Simulation summary

Within r²SCAN, an In atom (bonded to 4 O and 1 H; to 4 O without the defect; 1.98 Å from the defect) at an O vacancy holding two H (charge +2; as one H on metal and a hydroxyl; the missing O was bonded to 2 In and 1 Ga; nearest metals Ga at 1.7 Å, In at 2.0 Å, In at 2.3 Å, In at 3.6 Å and Zn at 4.6 Å) in amorphous InGaZnO4 of low density (4.75 g/cm³) (remark: such values missed their lab check, which had only other elements; a learned potential made the glass) is found to have a ¹¹⁵In NMR quadrupolar coupling parameter C_Q of 182 MHz and an EFG asymmetry parameter η of 0.88.

Within r²SCAN, an In atom (with a share of the trapped electrons; neighbours O at 2.14, 2.18 and 2.28 Å; nearest metal Zn at 2.88 Å; 1.65 Å from the defect) at an O vacancy (charge 0; the missing O was bonded to 1 In and 3 Zn; nearest metals In at 1.7 Å, Zn at 2.0 Å, Zn at 2.3 Å, Zn at 2.5 Å and Zn at 3.4 Å) in a-InGaZnO (In:Ga:Zn = 3:1:2) (remark: such values missed their lab check, which had only other elements; a learned potential made the glass; it may ionize in a larger cell) is found to have a ¹¹⁵In NMR quadrupolar coupling parameter C_Q of 302 MHz and an EFG asymmetry parameter η of 0.57.

Within HSE06 on r2SCAN geometries, an In atom (bonded to 5 O; 3.98 Å from the defect) at interstitial H (charge +1; as a hydroxyl; nearest metals In at 2.6 Å, In at 2.8 Å, In at 2.9 Å, In at 3.2 Å and In at 3.3 Å) in amorphous In2O3 (remark: such values missed their lab check, which had only other elements; a learned potential made the glass) is found to have a ¹¹⁵In NMR quadrupolar coupling parameter C_Q of 277 MHz.

An In atom (bonded to 6 O at 2.13 to 2.36 Å) in amorphous oxide of In and Zn in the atomic ratio 1:1 (defect-free, quenched sample 2) was studied in HSE06 on r2SCAN geometries (remark: such values missed their lab check, which had only other elements; a learned potential made the glass), where its ¹¹⁵In NMR quadrupolar coupling parameter C_Q equals -217 MHz.

An In atom (neighbours O at 2.04, 2.07, 2.10, 2.16 and 2.27 Å; nearest metal In at 3.09 Å; 3.1 Å from the defect) at interstitial H (charge +1; as a hydroxyl; nearest metals Ga at 2.4 Å, In at 2.7 Å, Ga at 2.8 Å, In at 2.9 Å and In at 3.1 Å) in amorphous oxide of In and Ga in the atomic ratio 1:1 was studied in r²SCAN (remark: such values missed their lab check, which had only other elements; a learned potential made the glass; includes a lasting rearrangement of the glass), where its ¹¹⁵In NMR quadrupolar coupling parameter C_Q equals -318 MHz and its EFG asymmetry parameter η equals 0.46.

An In atom (bonded to 6 O; 2.53 Å from the defect) at interstitial H (charge -1; as a hydroxyl; nearest metals Zn at 2.4 Å, In at 2.5 Å, Zn at 2.7 Å, Zn at 2.7 Å and In at 2.9 Å) in a-InGaZnO (In:Ga:Zn = 2:1:2) was studied in r²SCAN (remark: such values missed their lab check, which had only other elements; a learned potential made the glass; metals trap two of the electrons, and in HSE06 such forms are almost never as stable as charge +1; includes a lasting rearrangement of the glass), where its ¹¹⁵In NMR quadrupolar coupling parameter C_Q equals -235 MHz and its EFG asymmetry parameter η equals 0.31.

An In atom (neighbours O at 2.07, 2.11, 2.11, 2.19 and 2.25 Å; nearest metal In at 3.16 Å; 2.31 Å from the defect) at an O vacancy (charge +2; the missing O was bonded to 3 In; nearest metals In at 2.2 Å, In at 2.3 Å, In at 2.3 Å, In at 3.6 Å and In at 3.6 Å) in amorphous oxide of In and Ga in the atomic ratio 3:1 was studied in HSE06 on r2SCAN geometries (remark: such values missed their lab check, which had only other elements; a learned potential made the glass), where its ¹¹⁵In NMR quadrupolar coupling parameter C_Q equals -189 MHz and its EFG asymmetry parameter η equals 0.68.

Within r²SCAN, an In atom (bonded to 6 O at 2.06 to 2.25 Å) in a-InGaZnO (In:Ga:Zn = 2:1:1) (defect-free, quenched sample 6) (remark: such values missed their lab check, which had only other elements; a learned potential made the glass) is found to have a ¹¹⁵In NMR quadrupolar coupling parameter C_Q of -261 MHz and an EFG asymmetry parameter η of 0.23.

Within LAK on r2SCAN geometries, an In atom (bonded to 5 O; 3.86 Å from the defect) at interstitial H (charge -1; as H on metal; nearest metals In at 1.8 Å, In at 2.2 Å, Zn at 2.4 Å, In at 2.5 Å and In at 3.1 Å) in a-InGaZnO (In:Ga:Zn = 4:2:3) (remark: such values missed their lab check, which had only other elements; a learned potential made the glass; usually not the lowest form at this charge) is found to have a ¹¹⁵In NMR quadrupolar coupling parameter C_Q of -126 MHz.

An In atom (bonded to 6 O and 1 H; to 7 O without the defect; 2.17 Å from the defect) at interstitial H (charge -1; as H on metal; nearest metals In at 1.8 Å, In at 2.2 Å, Ga at 2.6 Å, In at 2.8 Å and In at 3.4 Å) in a-InGaZnO (In:Ga:Zn = 3:1:1) was studied in LAK on r2SCAN geometries (remark: such values missed their lab check, which had only other elements; a learned potential made the glass; usually not the lowest form at this charge; includes a lasting rearrangement of the glass), where its ¹¹⁵In NMR quadrupolar coupling parameter C_Q equals -316 MHz.

Within HSE06 on r2SCAN geometries, an In atom (bonded to 5 O and 1 H; to 5 O without the defect; 2.29 Å from the defect) at interstitial H (charge -1; as H on metal; nearest metals In at 2.0 Å, In at 2.1 Å, In at 2.3 Å, Zn at 2.8 Å and Ga at 3.4 Å) in a-InGaZnO (In:Ga:Zn = 5:1:3) (remark: such values missed their lab check, which had only other elements; a learned potential made the glass; usually not the lowest form at this charge) is found to have a ¹¹⁵In NMR quadrupolar coupling parameter C_Q of -168 MHz.

Within LAK on r2SCAN geometries, an In atom (bonded to 6 O; 3.25 Å from the defect) at interstitial H (charge +1; as a hydroxyl; nearest metals Zn at 2.4 Å, Zn at 2.5 Å, Zn at 2.5 Å, Zn at 2.5 Å and In at 2.6 Å) in amorphous In-Zn oxide (In:Zn = 1:3) (remark: such values missed their lab check, which had only other elements; a learned potential made the glass) is found to have a ¹¹⁵In NMR quadrupolar coupling parameter C_Q of -240 MHz.

An In atom (bonded to 5 O at 2.07 to 2.27 Å) in amorphous In-Ga-Zn oxide (In:Ga:Zn = 1:1:2) (defect-free, quenched sample 5) was studied in r2SCAN with semicore states (remark: such values missed their lab check, which had only other elements; a learned potential made the glass), where its ¹¹⁵In NMR quadrupolar coupling parameter C_Q equals -206 MHz.

Within r²SCAN, an In atom (bonded to 5 O at 2.07 to 2.31 Å) in a-InGaZnO (In:Ga:Zn = 10:1:1) (defect-free, quenched sample 4) (remark: such values missed their lab check, which had only other elements; a learned potential made the glass) is found to have a ¹¹⁵In NMR quadrupolar coupling parameter C_Q of -162 MHz and an EFG asymmetry parameter η of 0.82.

Within LAK on r2SCAN geometries, an In atom (bonded to 6 O; 4.00 Å from the defect) at an O vacancy holding one H (charge +1; as H on metal; the missing O was bonded to 2 In and 2 Zn; nearest metals Zn at 2.0 Å, In at 2.3 Å, Zn at 2.4 Å, In at 2.5 Å and Zn at 2.9 Å) in a-InGaZnO (In:Ga:Zn = 5:1:6) (remark: such values missed their lab check, which had only other elements; a learned potential made the glass) is found to have a ¹¹⁵In NMR quadrupolar coupling parameter C_Q of -153 MHz.

Within r²SCAN, an In atom (bonded to 4 O; 1.74 Å from the defect) at an O vacancy holding one H (charge -1; as H on metal; the missing O was bonded to 4 In; nearest metals Ga at 1.7 Å, In at 1.7 Å, In at 1.8 Å, In at 3.2 Å and Zn at 3.6 Å) in a-InGaZnO (In:Ga:Zn = 4:1:1) (remark: such values missed their lab check, which had only other elements; a learned potential made the glass; it may ionize in a larger cell; metals trap two of the electrons, and in HSE06 such forms are almost never as stable as charge +1) is found to have a ¹¹⁵In NMR quadrupolar coupling parameter C_Q of -140 MHz and an EFG asymmetry parameter η of 0.26.

Within r²SCAN, an In atom (bonded to 6 O; to 5 O without the defect; 2.77 Å from the defect) at interstitial H (charge +1; as a hydroxyl; nearest metals Ga at 2.5 Å, Zn at 2.7 Å, In at 2.8 Å, Ga at 3.4 Å and Ga at 3.4 Å) in a-InGaZnO (In:Ga:Zn = 1:3:2) (remark: such values missed their lab check, which had only other elements; a learned potential made the glass) is found to have a ¹¹⁵In NMR quadrupolar coupling parameter C_Q of 307 MHz and an EFG asymmetry parameter η of 0.41.